Calculated properties

| crystal | symmetry | experimental value | theory | remark | result |
|---|---|---|---|---|---|
| Hf2Sn2S5 | C2/m | - | r2SCAN+rVV10 | - | enthalpy of formation -1.21 eV per atom |
| chromia (Cr2O3) | R-3c | - | r2SCAN+U | - | net magnetization 0.00 μB per atom |
| Tl2HfS3 | C2/m | - | r2SCAN | - | atomic volume 25.7 Å³ per atom |
| KCoO2 | I-4 | KCoO2 (tetragonal, P4/nmm): density 3.65 g/cm³ (powder, directly measured, not X-ray density) | r2SCAN+U | - | ρ 3.57 g/cm3; energy above the lowest-energy combination of other phases 29 meV atom⁻¹ |
| LuMoCS | Pmmn | - | PBE | - | net magnetization 0.00 μB per atom |
| Ho3Ag4Sb4 | P-43m | - | r2SCAN | - | enthalpy of formation -0.61 eV per atom |
| CsCl-type silver bromide | - | AgBr (cubic, Fm-3m): density 6.44 g/cm³; AgBr (phase not stated): smallest direct gap 4.44 eV (4.2 K, exciton peak plus binding energy, optical absorption) | HSE06 | - | calculated direct band gap 2.62 eV; ρ 6.75 g/cm3; energy above the lowest-energy combination of other phases 225 meV atom⁻¹ |
| Li5AgBi2 | I-42d | - | PBE | - | enthalpy of formation -0.46 eV per atom |
| Ni5Si2Te8 | R-3m | - | r2SCAN+rVV10 | - | atomic volume 20.8 Å³ per atom |
| Li2Ni3F12 | R-3 | - | r2SCAN+U | the magnetic order is undecided | largest site-resolved magnetic moment 1.71 μ_B; saturation magnetization 0.14 T; energy gain of the FM state over the most stable alternative spin configuration 0.0 meV per magnetic atom |
| SiAsH | I-4 | - | HSE06 | - | calculated band gap Eg 2.33 eV |
| Cs2CrSe2 | Ibam | - | r2SCAN+rVV10 | - | largest site-resolved magnetic moment 3.35 μ_B; saturation magnetization 0.00 T; energy gain of the FM state over the most stable alternative spin configuration -71.8 meV per magnetic atom |
| perovskite rubidium manganese fluoride | - | - | r2SCANh | - | calculated band gap Eg 4.97 eV |
| ZrTiSb | I4/mmm | - | r2SCAN | - | atomic volume 20.6 Å³ per atom |
| copper(I) telluride (Cu2Te) | P6/mmm | Cu2Te (phase not stated): formation enthalpy -41.8 kJ/mol (298.15 K) | r2SCAN | - | enthalpy of formation 0.08 eV per atom |
| KSn2Br5 | I4/mcm | - | the RPA on formation and cohesion (on PBEsol's orbitals) | - | atomisation energy per atom within the random phase approximation (RPA) 2.67 eV per atom |